Calculated properties

Within r2SCAN+rVV10, K2IrBr6 (C2/m) is found to have a μ_Ir of 0.51 μ_B.
Within r2SCAN+U, Li2PuCl6 (P4_2/mnm) is found to have a μ_Pu of 3.86 μ_B.